Calculated properties

The adsorbed product of the step Et* → CH2=CH2* + H* (earlier: Et is adsorbed alone) on clean (111) surface of rhodium (adsorbed at a surface density of 1.01 × 10¹⁴ per cm²) was studied in r2SCAN on r2SCAN+rVV10 geometries (remark: the product may have lower forms), where its post-adsorption work function φ equals 4.70 eV.

Within ωB97M-V/C-PCM//B3LYP-D4, the reaction Si(SiH$_{3}$)(OH)$_{2}$-SiH$_{3}$ + H2O (Si-Si cleavage, aqueous, Si cluster model) (neat H₂O, direct path not via an adduct, 4 added explicit H₂O) (remark: this method missed its lab check) is found to have a reactant-complex free energy at 25 °C, referenced to the free reactants of 14.5 kJ/mol, a G$_{rel}$ of TS1 (Si-O formation, Si-Si scission, H transfer, T = 25 °C, isolated reactants as zero) of 95.1 kJ/mol, an intermediate free energy referenced to the free reactants (bond broken, entering group bonded to the centre, 25 °C) of 78.4 kJ/mol and a Gibbs free energy of the product complex relative to the separated reactants at 25 °C of -94.9 kJ/mol.

Within DFT-HSE06, a silicon monovacancy near the interface of Si$_{4}$O$_{5}$N$_{2}$ with the (001) face of silicon (0.6 Å into the Si from interface 2, at a site bonded to 2 O + 2 Si) (remark: one site in one model; a metastable level; a nearby site is lower; a lower state of another sort isn't counted; the defect moves or rebonds away from this site; includes a wider rearrangement of the stack; its rebonding leaves an atom further out short of a bond; this method missed its lab check) is found to have a -1/-2 trap level above the valence band edge of amorphous Si$_{4}$O$_{5}$N$_{2}$ of 3.20 eV and an E$_{CBM}$(a-Si$_{4}$O$_{5}$N$_{2}$) − ε(-1/-2) of 2.80 eV.

Within RPBE on rescaled rev-vdW-DF2 geometries, one Nb atom filling a single Co vacancy 3.0 Å beneath the Co/Si-terminated (100) facet of CoSi (remark: the same calculation in rev-vdW-DF2 missed its lab check on pure metals; the clean slab may be magnetic) is found to have an E$_{sub}$ (Nb from Nb(s), Co to FM Co(s)) of 1.87 eV.

Within HSE06 on r2SCAN geometries, an In atom (bonded to 5 O; 3.86 Å from the defect) at an O vacancy (charge 0; the missing O was bonded to 4 In; nearest metals In at 1.5 Å, In at 2.2 Å, In at 2.2 Å, In at 2.5 Å and In at 3.7 Å) in amorphous In-Ga oxide (In:Ga = 3:1) (remark: such values missed their lab check, which had only other elements; a learned potential made the glass) is found to have a ¹¹⁵In NMR quadrupolar coupling parameter C_Q of 214 MHz.

Within LAK on r2SCAN geometries, an O atom (bonded to 2 In and 2 Zn at 1.95 to 2.31 Å) in amorphous oxide of In and Zn in the atomic ratio 1:3 (quenched structure 7, no defects) (remark: such values missed their lab check; a learned potential made the glass) is found to have a ¹⁷O NMR quadrupolar coupling parameter C_Q of 1.61 MHz.

Within transition-state theory on PBEsol, one adsorbed Mg atom on an Zr(0001) substrate (remark: the same calculation in r2SCAN+rVV10 missed its lab check on barriers; only a scale, as the barrier is under 3 kT) is found to have a Γ$_{hop}$ per path in the easiest direction at 25 °C of 2.3e+11 s⁻¹, a Γ$_{hop}$ per path in the easiest direction at 100 °C of 3.8e+11 s⁻¹, a Γ$_{hop}$ per path in the easiest direction at 250 °C of 6.7e+11 s⁻¹ and a Γ$_{hop}$ per path in the easiest direction at 400 °C of 9.2e+11 s⁻¹.

The reaction As-Se + NH3 → As-NH2 + H-Se of one molecule with one As-Se bond in amorphous phase of As$_{2}$Se$_{3}$ (one bond selected for low TS and product energies, r = 2.43 Å, CN(attacked As) = 3 Se, CN(leaving Se) = 2 As, angle at the leaving atom 91°) was studied in r2SCAN+rVV10 (remark: this method missed its lab check on reaction energies; a learned potential made the glass), where its ΔG of reaction at 25 °C, 1 bar per gas equals 0.79 eV, its ΔG of reaction at 400 °C, 1 bar per gas equals 1.34 eV and its ΔG of reaction at 900 °C, 1 bar per gas equals 2.01 eV.

The ligand transfer Cl* + Htfac → tfac* + HCl (tfac = trifluoroacetylacetonate), which hands tfac to a top Mg atom (originally bonded to 5 Cl) on MgCl$_{2}$ surface with (10$\bar{1}$4) orientation (lateral cell area of 1.56 nm²) was studied in ωB97M-V//r2SCAN+rVV10 (remark: r2SCAN+rVV10 missed its lab check on barriers; a higher saddle may lie on the way; a lower path may exist; the saddle may be that of another motion), where its intrinsic barrier from the adsorbed state equals 1.35 eV, its relative energy of the transition state, with the separated reactants as zero equals 0.21 eV and its reverse activation energy from the adsorbed products equals 0.09 eV.

Within DFT-HSE06, Li on Al's site next to Ti on Al's site in wurtzite AlN [P63mc] (charge 0, spin 1/2, about Cs symmetry, nucleus: Al with 4 N at 1.87 to 1.91 Å, 1.89 Å from the atom with the most spin, mean of 2 alike) is found to have an e²qQ/h of ²⁷Al of 5.39 MHz, a nuclear quadrupole coupling asymmetry η of 0.41, a net unpaired spin inside the atomic Voronoi polyhedron of -0.003 electrons, a spin-up minus spin-down s occupation in the atom's PAW sphere of -0.003 electrons, a p-orbital spin population in the atom's PAW sphere of -0.005 electrons and a d contribution to the site's PAW-sphere spin magnetisation of 0.003 electrons.

Within DFT-PBEsol, the band of the bend of CH bonded to two C, Ir and Pt (mixed with the bend of CH bonded to two C and Pt; C-C stretch of CH bonded to two C and Pt; the 2nd highest in wavenumber of 4 such; one mode per cell) at the reacting site after the step Pt(MeCp)Me3 → C9H15Pt* + H* (Pt(MeCp)Me3 dissociates at a C-H bond of the ring's methyl) on iridium(111) carrying a quarter monolayer of oxygen in fcc hollows, (2×2) (lateral cell size 1.0 nm²) (remark: such values missed their lab check in r2SCAN+rVV10; the product may have lower forms) is found to have a harm. freq. of 982 cm⁻¹.

Within LAK ΔSCF on r2SCAN geometries, a Zn atom (with a share of the trapped electrons; neighbours O at 1.98, 2.01 and 2.16 Å; nearest metal Zn at 2.55 Å; 1.67 Å from the defect) at an O vacancy (charge 0; the missing O was bonded to 1 In, 1 Ga and 2 Zn; nearest metals Zn at 1.6 Å, Zn at 1.7 Å, In at 2.2 Å, Ga at 2.4 Å and Zn at 2.8 Å) in amorphous 1:3:6 indium-gallium-zinc oxide (remark: not checked against measurements; a learned potential made the glass) is found to have a Zn 2p core-level shift (CLS) from the mean Zn binding energy in the pristine film of -0.01 eV.

SiMe2(NMe2)2 adsorbed on hydroxylated wurtzite ZnO(0001), with 5.6 bridging OH per nm² (0.92 intact molecules per nm²) was studied in r2SCAN+rVV10 (remark: the slab has an unscreened polarization field; a bond of the surface opens), where its surface preparation energy (distortion to the adsorption geometry) equals 1.65 eV, its adsorbate strain energy (distortion/interaction analysis) equals 2.43 eV, its interaction energy of adsorbate and substrate frozen in their adsorbed geometries equals -5.52 eV and its ΔE$_{c}$,nl on adsorption (nonlocal dispersion term) equals -0.83 eV.

Within DFT-r2SCAN, an In atom (bonded to 5 O; 3.70 Å from the defect) at an O vacancy (charge +2; the missing O was bonded to 4 In; nearest metals In at 2.1 Å, In at 2.2 Å, In at 2.5 Å, In at 2.6 Å and Zn at 3.4 Å) in amorphous 10:1:1 indium-gallium-zinc oxide (remark: such values missed their lab check, which had only other elements; a learned potential made the glass) is found to have a ¹¹⁵In NMR quadrupolar coupling parameter C_Q of 322 MHz and an asymmetry parameter of the nuclear quadrupole interaction of 0.38.

the gas-phase oxidative addition IrCl3 + CH3CH2I → Ir(C2H5)Cl3I was studied in transition-state theory with Eckart tunneling on CCSD(T)//ωB97X-D3(BJ) (remark: the same calculation in ωB97M-V missed its lab check on rates; part of the path wasn't followed, so the barrier may be higher; needs a change of spin, so may be far slower; another path, which needs no crossing of spins, may set the rate; overstated, as the saddle lies below the reactants; may be far slower at low pressure; strong spin-orbit coupling is left out; backside and radical paths weren't searched; its basis overbinds saddles with such heavy atoms, so the barrier is probably too low), where its log10 k (k in cm³ molecule⁻¹ s⁻¹, 100 °C, singlet path, high-pressure limit) equals -11.2, its log10 k (k in cm³ molecule⁻¹ s⁻¹, 200 °C, singlet path, high-pressure limit) equals -12.2, its log10 k (k in cm³ molecule⁻¹ s⁻¹, 300 °C, singlet path, high-pressure limit) equals -12.8 and its log10 k (k in cm³ molecule⁻¹ s⁻¹, 400 °C, singlet path, high-pressure limit) equals -13.2.

the gas-phase DI channel e⁻ + WClBr4 → 2e⁻ + WBr4⁺ + Cl was studied in CCSD(T)//ωB97X-D3(BJ) (remark: not checked against measurements; some of this molecule's thresholds have a large triples correction), where its 0 K thermochemical threshold energy equals 10.44 eV.

Within r2SCAN with HSE06 band edges, Nb on Mg's site in MgZn7Se8 [F-43m] (an ordered alloy, in the growth that favours it most, with chemical potentials relative to the elements of -0.35 eV for Nb and -1.41 eV for Mg) (remark: an unsure finite-size correction; not checked against measurements) is found to have an E$_{f}$(q = +3, E$_{F}$ = E$_{VBM}$) of -0.66 eV.

Within DFT-r2SCAN, vacancy-compensated Sc-doped Pca2₁ HfO$_{2}$, Sc on 6.25% of cation sites and vacancies on 1.56% of O sites ((111)-oriented film at -1% epitaxial strain, biaxial, one Hf$_{30}$Sc$_{2}$O$_{63}$ special quasirandom structure, uniform switching in which polar layers become spacers and vice versa) (remark: not checked against measurements) is found to have an energy barrier for polarization reversal of 70.7 meV per formula unit, a reaction energy of polarization switching, E$_{final}$ − E$_{initial}$, without dopant rearrangement of 14.0 meV per formula unit and a c-axis spontaneous polarization, half the polarization change on switching of 51.4 μC/cm².

$\mathrm{Mn_{B}}$ in cubic BAs was studied in DFT-HSE06 (remark: this method missed its lab check on levels), where its emission bandwidth at 300 K for electron capture by a center of charge 0 equals 0.24 eV.

An O atom (bonded to 3 Ga; 3.60 Å from the defect) at interstitial H (charge +1; as a hydroxyl; nearest metals Ga at 2.4 Å, Zn at 2.5 Å, Zn at 2.5 Å, Ga at 2.6 Å and Ga at 2.8 Å) in amorphous oxide of Ga and Zn in the atomic ratio 5:1 was studied in LAK on r2SCAN geometries (remark: such values missed their lab check; a learned potential made the glass), where its ¹⁷O NMR quadrupolar coupling parameter C_Q equals 4.89 MHz.

An ordered monolayer of the carboxylic acid C13H26O2 (R-COOH → RCOO* + ½ H2, R = dodecyl) on pristine (110) face of RuAl (5.32 × 10¹⁴ molecules/cm², 2 per cell) was studied in rev-vdW-DF2 (remark: this kind of calculation missed its lab check; r2SCAN+rVV10's magnetism here may be an artefact; such changes were mostly too negative), where its work function difference (coated minus uncoated) equals -1.43 eV.

Within PBEsol + transition-state theory with r2SCAN vibrations, HfAl$_{3}$ [I4/mmm, tetragonal] (D0_22 structure, 0.2 at.% excess Hf) (remark: the same calculation in r2SCAN missed its lab check on diffusion in compounds; a lower path may exist) is found to have an Arrhenius activation energy of the c-axis mass-transport diffusion coefficient of Hf (not the tracer coefficient) at 300 °C of 3.31 eV, a log10 D_Hf (cm²/s) at 100 °C, ∥ c, net transport, not tracer of -47.6, a log10 D_Hf (cm²/s) at 300 °C, ∥ c, net transport, not tracer of -32.0 and a log10 D_Hf (cm²/s) at 400 °C, ∥ c, net transport, not tracer of -27.7.

$\mathrm{Pd_{Ga}}$ in AlGa$_{3}$P$_{4}$ [P$\bar{4}$3m, cubic] (ordered phase of the alloy) was studied in DFT-HSE06 (remark: less sure for a partly filled d or f shell), where its (0/+) level relative to the valence band maximum equals 0.36 eV, its (0/+) level's depth below the conduction band minimum equals 1.92 eV, its (-/0) level relative to the valence band maximum equals 1.00 eV, its (-/0) level's depth below the conduction band minimum equals 1.29 eV, its (2-/-) level relative to the valence band maximum equals 1.37 eV and its (2-/-) level's depth below the conduction band minimum equals 0.91 eV.

The $\mathrm{La_{Hf}}$–$\mathrm{H_{i}}$ complex in polar orthorhombic HfO$_{2}$ [Pca2$_{1}$, orthorhombic] (charge -1, spin 1/2, about C1 symmetry, nucleus: Hf with 7 O at 2.00 to 2.29 Å and 1 H at 2.21 Å, 2.21 Å from the atom with the most spin) was studied in DD-PBE0 on HSE06 geometries (remark: this charge is never the stable one; the electron may be partly the host's own; the isotropic part lacks core polarization), where its isotropic component of the ¹⁷⁷Hf hyperfine tensor equals 7.67 MHz and its ¹⁷⁷Hf anisotropic hyperfine parameter b (A∥ = a + 2b) equals 6.48 MHz.